Calculated properties

PtRh6Mg (#12), at a pressure of 7.5 GPa by DFT-r2SCAN → lattice parameter a 8.467 Å, b lattice parameter 3.817 Å, c-axis length 7.634 Å, density 12.64 g/cm3, mean nearest-neighbour (NN) spacing 2.662 Å, min. Rh–1NN distance 2.647 Å
NbAlBa2O6 (#225) by DFT-HSE06 → lattice parameter a 7.946 Å, density 6.494 g/cm3, mean nearest-neighbour (NN) spacing 2.144 Å, min. Ba–1NN distance 2.809 Å, longest Ba–X distance (X = first-shell neighbor) 2.809 Å
Zr4SiN5 (#166), at a pressure of 6 GPa by DFT-r2SCAN → lattice parameter a 3.080 Å, c-axis length 40.15 Å, density 6.995 g/cm3, mean nearest-neighbour (NN) spacing 2.165 Å, min. N–1NN distance 2.026 Å, longest N–X distance (X = first-shell neighbor) 2.253 Å
Al3NbW2Ag2 (Pmm2), at 3 GPa by DFT-r2SCAN → lattice parameter a 3.378 Å, b lattice parameter 5.930 Å, c-axis length 6.326 Å, density 9.923 g/cm3, mean nearest-neighbour (NN) spacing 2.696 Å, ⟨d⟩ from the Al site to its 14 NNs 2.922 Å
anti-CdCl2-type Cs2O (R-3m), -1.5% biaxial strain in the (0001) plane by DFT-PBEsol → lattice parameter a 4.063 Å, density 4.675 g/cm3, mean nearest-neighbour (NN) spacing 2.804 Å, min. O–1NN distance 2.804 Å, longest O–X distance (X = first-shell neighbor) 2.804 Å; vs measured: unstrained Cs2O (R-3m): density 4.65 g/cm³; unstrained Cs2O (anti-CdCl2 type, R-3m): a = 4.256, c = 18.99 Å (single crystal, single-crystal X-ray diffraction)
Sc3TiSn2N2 (P3m1), -1.6% biaxial strain in the (0001) plane by DFT-r2SCAN → lattice parameter a 3.194 Å, c-axis length 14.34 Å, density 5.875 g/cm3, mean nearest-neighbour (NN) spacing 2.385 Å, min. N–1NN distance 2.137 Å, longest N–X distance (X = first-shell neighbor) 2.207 Å
Ni4Nb3 (#139), +1.5% (110) biaxial strain by DFT-r2SCAN → lattice parameter a 3.159 Å, c-axis length 19.66 Å, density 8.694 g/cm3, mean nearest-neighbour (NN) spacing 2.567 Å, min. Nb–1NN distance 2.565 Å, longest Nb–X distance (X = first-shell neighbor) 3.202 Å
Fe6Pt5Ni (Immm), +1% biaxial strain in the (100) plane by DFT-PBEsol → lattice parameter a 3.698 Å, b lattice parameter 7.492 Å, c-axis length 11.35 Å, density 14.46 g/cm3, mean nearest-neighbour (NN) spacing 2.611 Å, min. Pt–1NN distance 2.581 Å